DFT results

We ran r2SCAN+rVV10 shifted to the HSE06 gap on 6H hexagonal perovskite rubidium magnesium trichloride and found that its refractive index for 589 nm light polarised normal to the c axis is 1.69 and its refractive index along the c axis at 589 nm is 1.70.
When K2NbBr2Cl4 (space group C2/m, no. 12) is calculated with r2SCAN+rVV10 shifted to the HSE06 gap, the principal refractive index at 589 nm (24° from a) is 1.64, the 589 nm refractive index for polarization 10° off the c-axis is 1.76 and the real part of the refractive index for E ∥ b at 589 nm is 1.81.
When RbLiSeO4 (space group P63, no. 173) is calculated with r2SCAN shifted to the HSE06 gap, the refractive index for 589 nm light polarised normal to the c axis is 1.59 and the refractive index along the c axis at 589 nm is 1.58.
We ran r2SCAN+rVV10 shifted to the HSE06 gap on C14H10BrN3O3S (space group P-1) and found that its refractive index at 589 nm in a direction 39° from the b axis is 1.66, its 589 nm refractive index for polarization 39° off the c-axis is 2.01 and its principal refractive index at 589 nm (52° from a) is 2.19.
When Y2V2O7 (space group P-1, no. 2) is calculated with r2SCAN+U shifted to the HSE06 gap, the principal refractive index at 589 nm (32° from a) is 1.90, the 589 nm refractive index for polarization 52° off the c-axis is 2.10 and the refractive index at 589 nm in a direction 35° from the b axis is 2.22.
When VPtSi (space group Pnma, no. 62) is calculated with r2SCAN shifted to the HSE06 gap, the na(589 nm) is 3.33, the real part of the refractive index for E ∥ b at 589 nm is 5.01 and the refractive index along the c axis at 589 nm is 4.01.
When PtSiS (space group Pbca, no. 61) is calculated with r2SCAN shifted to the HSE06 gap, the na(589 nm) is 4.42, the real part of the refractive index for E ∥ b at 589 nm is 4.41 and the refractive index along the c axis at 589 nm is 4.41.
We ran r2SCAN+rVV10 shifted to the HSE06 gap on Cs2KInAs2 (space group Ibam, no. 72) and found that its na(589 nm) is 3.03, its real part of the refractive index for E ∥ b at 589 nm is 3.08 and its refractive index along the c axis at 589 nm is 3.31.
When PbTbCuSe3 (space group Pnma, no. 62) is calculated with r2SCAN shifted to the HSE06 gap, the na(589 nm) is 3.47, the real part of the refractive index for E ∥ b at 589 nm is 3.69 and the refractive index along the c axis at 589 nm is 3.44.
When KCa2Ta3O10 (space group P4/mmm, no. 123) is calculated with r2SCAN shifted to the HSE06 gap, the refractive index for 589 nm light polarised normal to the c axis is 1.95 and the refractive index along the c axis at 589 nm is 2.00.
When Na2CaMgBi2 (space group Pmc21, no. 26) is calculated with r2SCAN+rVV10 shifted to the HSE06 gap, the na(589 nm) is 4.15, the real part of the refractive index for E ∥ b at 589 nm is 4.16 and the refractive index along the c axis at 589 nm is 4.36.
When Ba2CdZnO2Te2 (space group P3m1, no. 156) is calculated with r2SCAN+rVV10 shifted to the HSE06 gap, the refractive index for 589 nm light polarised normal to the c axis is 2.58 and the refractive index along the c axis at 589 nm is 2.32.
When Li2TlCuCl4 (space group Cmcm) is calculated with r2SCAN shifted to the HSE06 gap, the na(589 nm) is 2.01, the real part of the refractive index for E ∥ b at 589 nm is 2.03 and the refractive index along the c axis at 589 nm is 1.91.
We ran r2SCAN+U+rVV10 shifted to the HSE06 gap on Sr2CrBr6 (space group P21/c) and found that its principal refractive index at 589 nm (14° from a) is 1.87, its real part of the refractive index for E ∥ b at 589 nm is 1.88 and its 589 nm refractive index for polarization 20° off the c-axis is 1.90.
We ran r2SCAN shifted to the HSE06 gap on Dy2Te4SO14 (space group P-1, no. 2) and found that its refractive index at 589 nm in a direction 18° from the b axis is 1.94, its 589 nm refractive index for polarization 41° off the c-axis is 2.02 and its principal refractive index at 589 nm (20° from a) is 2.06.
When CoHfBr6 (space group P-31c) is calculated with r2SCAN+U+rVV10 shifted to the HSE06 gap, the refractive index for 589 nm light polarised normal to the c axis is 2.14 and the refractive index along the c axis at 589 nm is 2.08.
We ran r2SCAN+rVV10 shifted to the HSE06 gap on C12H26Cl4N2O2Pt (space group P-1) and found that its 589 nm refractive index for polarization 31° off the c-axis is 1.69, its principal refractive index at 589 nm (36° from a) is 1.73 and its refractive index at 589 nm in a direction 40° from the b axis is 1.77.
When SrAg2SiSeS3 (space group P1, no. 1) is calculated with r2SCAN shifted to the HSE06 gap, the principal refractive index at 589 nm (45° from a) is 2.45, the 589 nm refractive index for polarization 50° off the c-axis is 2.61 and the refractive index at 589 nm in a direction 56° from the b axis is 2.65.
We ran r2SCAN shifted to the HSE06 gap on Na2MnZr2S6 (space group C2/m, no. 12) and found that its index of refraction at 589 nm for light polarized perpendicular to the ab-plane is 2.42, its na(589 nm) is 2.92 and its real part of the refractive index for E ∥ b at 589 nm is 3.10.
We ran r2SCAN+U shifted to the HSE06 gap on In2VO5 (space group Pna21) and found that its na(589 nm) is 2.19, its real part of the refractive index for E ∥ b at 589 nm is 2.22 and its refractive index along the c axis at 589 nm is 2.46.
We ran r2SCAN+U shifted to the HSE06 gap on BiCrO3 (bismuth chromite) (space group R3m, no. 160) and found that its refractive index for 589 nm light polarised normal to the c axis is 2.48 and its refractive index along the c axis at 589 nm is 2.44.
When Na4Pm3PuS8 (space group R-3m, no. 166) is calculated with r2SCAN shifted to the HSE06 gap, the refractive index for 589 nm light polarised normal to the c axis is 2.35 and the refractive index along the c axis at 589 nm is 2.16.
When Rb2KTlF4 (space group P2/m, no. 10) is calculated with r2SCAN shifted to the HSE06 gap, the RI at 589 nm (close to the ab-plane normal) is 1.60, the principal refractive index at 589 nm (6° from a) is 1.61 and the real part of the refractive index for E ∥ b at 589 nm is 1.62.
When TlH2F3 (space group C2/c, no. 15) is calculated with r2SCAN shifted to the HSE06 gap, the index of refraction at 589 nm for light polarized perpendicular to the ab-plane is 1.66, the real part of the refractive index for E ∥ b at 589 nm is 1.68 and the na(589 nm) is 1.69.